| crystal | system | functional | mean C–Mo distance (defect C to 3 Mo neighbours) [Å] | net integrated spin magnetization [Bohr magnetons] |
|---|---|---|---|---|
| 2H-molybdenum disulfide | substitutional C impurity at the S site, 2H phase, experimental lattice constants, charge state 0, C_3v symmetry | r2SCAN | 2.015 | 0 |